Computed values

We ran r2SCAN+rVV10 on BaLaAgTeSe2 (Cmcm) (remark: elastically unstable) and found that its elastic constant (C44) is -17.8 GPa, its elastic constant (C55) is 22.0 GPa and its elastic constant (C66) is 30.7 GPa. When BiMnO(AsO4) (P-1) is calculated with r2SCAN+U shifted to the HSE06 gap, the onset of direct absorption at 1 per μm is 3.63 eV, the computed onset above band gap is 0.01 eV, the onset of direct absorption at 10 per μm is 4.85 eV, the direct absorption at 589 nm is 0.00 per μm and the efficiency of an ideal solar cell 0.5 μm thick by direct absorption is 0.7 %. We ran HSE on C6H18Cl2N2O4 (P1) and found that its computed band gap is 6.51 eV. We ran r²SCAN on La6Sn3N2 (lanthanum tin nitride) (I4/mmm) and found that its interband ε2 (0.5 eV) is 26, its interband ε2 (0.75 eV) is 16, its interband ε2 (1 eV) is 15, its interband ε2 (1.25 eV) is 14, its interband ε2 (1.5 eV) is 12 and its interband ε2 (2 eV) is 12.